We ran HSE06 on PtGa2WO6 (space group Cmmm) and found that its computed band gap is 0.07 eV.

We ran r2SCAN with spin-orbit coupling in second variation on NaCa3RuO6 (sodium calcium ruthenium oxide) (space group R-3c, no. 167) and found that its orbital moment of the most magnetic atom in r2SCAN is -0.018 μB.